Computed values

Compound & Space group & Case & Functional & Remark & Result & observed \\
\hline
trigonal NbMo$_3$CN$_3$ & P3m1 & - & HSE06 & - & density of states within about 0.2 eV of the Fermi level 0.237 states/eV per atom & - \\
trigonal TaNbSi$_3$C$_5$ & P3m1 & at 4.5 GPa & r²SCAN+SOC & doubtful: the average over energy may be far from the value at the Fermi level itself, and can even change the other way & density of states within about 0.2 eV of the Fermi level 0.311 states/eV per atom & - \\
trigonal IrPt$_2$ intermetallic & P$\bar{3}$m1 & - & r²SCAN & - & density of states within about 0.2 eV of the Fermi level 1.468 states/eV per atom; mean Fermi velocity 4.108 10⁵ m/s; Drude plasma energy (mean over directions) 7.888 eV; Drude plasma energy (in the basal plane) 7.994 eV; Drude plasma energy (along c) 7.673 eV; resistivity times mean free path, ρλ (mean over directions) 4.466 10⁻¹⁶ Ω m² & - \\
CsCl-type MnPd & - & +2% biaxial strain in the (110) plane, other dimensions held & mBEEF & not the ground state & density of states within about 0.2 eV of the Fermi level 0.524 states/eV per atom; spin polarisation near the Fermi level -39.57 %; largest spin moment on one atom 4.259 μB & unstrained MnPd (CuAuI type, P4/mmm): ordered moment = 4.4 μB (for Mn, 298 K, neutron diffraction) \\
tetragonal ZrNi$_6$Al intermetallic & P4/mmm & at 8 GPa & r²SCAN+SOC & - & density of states within about 0.2 eV of the Fermi level 0.678 states/eV per atom & - \\
orthorhombic MoPt intermetallic & Pmma & -1% uniaxial strain along [001] & OFR2 & - & density of states within about 0.2 eV of the Fermi level 0.726 states/eV per atom; mean Fermi velocity 3.733 10⁵ m/s; energy relative to the unstrained cell 2.207 meV/atom; uniaxial stress, positive in tension -4.332 GPa & - \\
orthorhombic WPt$_2$ intermetallic & Immm & +2% biaxial strain in the (001) plane & r²SCAN+D3(BJ)-ATM & - & density of states within about 0.2 eV of the Fermi level 0.542 states/eV per atom; mean Fermi velocity 5.701 10⁵ m/s; energy relative to the unstrained cell 22.43 meV/atom; mean in-plane stress, positive in tension 11.47 GPa & - \\
delta-Sb$_2$Te & - & +2% biaxial strain in the (0001) plane & BEEF-vdW & - & density of states within about 0.2 eV of the Fermi level 0.049 states/eV per atom; energy relative to the unstrained cell 4.906 meV/atom; mean in-plane stress, positive in tension 1.178 GPa & - \\
hexagonal scandium indium nitride (Sc$_2$InN) & P6$_3$/mmc & - & LAK & - & density of states within about 0.2 eV of the Fermi level 0.506 states/eV per atom & - \\
Ta2Ti2C3 & R3m & - & HSE06 & - & density of states within about 0.2 eV of the Fermi level 0.258 states/eV per atom & - \\
tetragonal KGeO$_3$ & P4mm & on the lattice of KSnO3 & r²SCAN & doubtful: the average over energy may be far from the value at the Fermi level itself, and can even change the other way & density of states within about 0.2 eV of the Fermi level 1.740 states/eV per atom & - \\
orthorhombic SrIrNi intermetallic & Imma & - & SCAN & - & density of states within about 0.2 eV of the Fermi level 0.680 states/eV per atom & - \\
monoclinic ordered Ta$_{0.5}$Nb$_{0.5}$Pt & C2/m & - & vdW-DF2 & - & density of states within about 0.2 eV of the Fermi level 0.982 states/eV per atom & - \\
orthorhombic TaRuNiCu intermetallic & Pmmm & -1.6% biaxial strain in the (001) plane & HSE06 & - & density of states within about 0.2 eV of the Fermi level 0.116 states/eV per atom; energy relative to the unstrained cell 9.947 meV/atom; mean in-plane stress, positive in tension -7.766 GPa & - \\
orthorhombic Au$_2$Ag intermetallic & Immm & - & BEEF-vdW & - & density of states within about 0.2 eV of the Fermi level 0.278 states/eV per atom; mean Fermi velocity 11.73 10⁵ m/s & - \\
orthorhombic Ru$_3$PtAl$_4$ intermetallic & Pmmm & - & HSE06 & - & density of states within about 0.2 eV of the Fermi level 0.234 states/eV per atom & - \\